DFT results

Task: estimate the r2SCAN result for Hf$_3$Zr$_3$IrSb$_2$ (space group P$\bar{6}$2m, #189).
Answer: bare plasma frequency ω$_{pl}$ 3.40 eV, root-mean-square Fermi velocity 4.01 ×10⁵ m/s, figure of merit ρ$_{0λ}$ 17.8 ×10⁻¹⁶ Ω m², minimum unscreened plasma frequency 1.83 eV, ω$_p$,max 5.28 eV and resistivity–mean free path product along the best axis 7.67 ×10⁻¹⁶ Ω m²

Q: What does r2SCAN give for Sr$_2$Pt$_2$In$_3$ (space group C2/m, #12)?
A: The bare plasma frequency ω$_{pl}$ is 3.95 eV, the root-mean-square Fermi velocity is 6.12 ×10⁵ m/s, the figure of merit ρ$_{0λ}$ is 21.1 ×10⁻¹⁶ Ω m², the minimum unscreened plasma frequency is 2.98 eV, the ω$_p$,max is 4.75 eV and the resistivity–mean free path product along the best axis is 16.2 ×10⁻¹⁶ Ω m².

Q: What does r2SCAN give for Sc$_2$CoPt$_3$Si$_4$ (space group P$\bar{4}$m2, #115)?
A: The bare plasma frequency ω$_{pl}$ is 3.71 eV, the root-mean-square Fermi velocity is 4.47 ×10⁵ m/s, the figure of merit ρ$_{0λ}$ is 17.1 ×10⁻¹⁶ Ω m², the minimum unscreened plasma frequency is 3.66 eV, the ω$_p$,max is 3.80 eV and the resistivity–mean free path product along the best axis is 16.8 ×10⁻¹⁶ Ω m².

Task: estimate the r2SCAN result for Fe$_5$Ni$_6$Ga (space group Immm, #71).
Answer: bare plasma frequency ω$_{pl}$ 5.52 eV, root-mean-square Fermi velocity 4.82 ×10⁵ m/s, figure of merit ρ$_{0λ}$ 10.8 ×10⁻¹⁶ Ω m², minimum unscreened plasma frequency 5.40 eV, ω$_p$,max 5.74 eV and resistivity–mean free path product along the best axis 9.71 ×10⁻¹⁶ Ω m²

Q: What does r2SCAN give for V$_4$Ga$_5$Al (space group P4/m, #83)?
A: The bare plasma frequency ω$_{pl}$ is 2.75 eV, the root-mean-square Fermi velocity is 2.95 ×10⁵ m/s, the figure of merit ρ$_{0λ}$ is 21.1 ×10⁻¹⁶ Ω m², the minimum unscreened plasma frequency is 2.48 eV, the ω$_p$,max is 3.22 eV and the resistivity–mean free path product along the best axis is 15.7 ×10⁻¹⁶ Ω m².

Task: estimate the r2SCAN result for Mn$_3$Co$_4$Sb (space group I4/mmm, #139).
Answer: bare plasma frequency ω$_{pl}$ 3.01 eV, root-mean-square Fermi velocity 3.27 ×10⁵ m/s, figure of merit ρ$_{0λ}$ 20.7 ×10⁻¹⁶ Ω m², minimum unscreened plasma frequency 2.81 eV, ω$_p$,max 3.38 eV and resistivity–mean free path product along the best axis 19.0 ×10⁻¹⁶ Ω m²

Q: What does r2SCAN give for ScNi (space group Pm$\bar{3}$m, #221)?
A: The bare plasma frequency ω$_{pl}$ is 6.57 eV, the root-mean-square Fermi velocity is 6.26 ×10⁵ m/s and the figure of merit ρ$_{0λ}$ is 7.18 ×10⁻¹⁶ Ω m².

Q: What does r2SCAN give for Zr$_4$AuZn$_3$ (space group Pmm2, #25)?
A: The bare plasma frequency ω$_{pl}$ is 3.13 eV, the root-mean-square Fermi velocity is 3.04 ×10⁵ m/s, the figure of merit ρ$_{0λ}$ is 16.0 ×10⁻¹⁶ Ω m², the minimum unscreened plasma frequency is 1.21 eV, the ω$_p$,max is 3.99 eV and the resistivity–mean free path product along the best axis is 10.3 ×10⁻¹⁶ Ω m².